Computed values

Within RPBE, NaLiTaNbO6 (space group R3) (remark: doubtful: it includes the strain energy of another functional's geometry) is found to have a ΔH_mix relative to Li2TaNbO6 (R3) and Na2TaNbO6 (R3) of 16.39 meV per atom.